DFT results

cubic Ge2In2O7
functional: G0W0 from r2SCAN, before the exciton
computed G0W0 band gap without excitonic effects: 3.44 eV

perovskite BaO3Sn
functional: G0W0 from r2SCAN, before the exciton
computed G0W0 band gap without excitonic effects: 2.95 eV

Li2NiO3 [C2/m, no. 12]
functional: G0W0 from r2SCAN, before the exciton
computed G0W0 band gap without excitonic effects: 2.46 eV

Ca2NbO4Cl [Pbcm]
functional: G0W0 from r2SCAN, before the exciton
computed G0W0 band gap without excitonic effects: 6.85 eV

O4PbSr2 [Pbam, no. 55]
functional: G0W0 from r2SCAN, before the exciton
computed G0W0 band gap without excitonic effects: 3.11 eV

MgS2O7 [P-1]
functional: G0W0 from r2SCAN, before the exciton
computed G0W0 band gap without excitonic effects: 10.11 eV

hexagonal GaO3Y [P63cm, no. 185]
functional: G0W0 from r2SCAN, before the exciton
computed G0W0 band gap without excitonic effects: 5.37 eV

GeO6Te2 [P21/c, no. 14]
functional: G0W0 from r2SCAN, before the exciton
computed G0W0 band gap without excitonic effects: 6.28 eV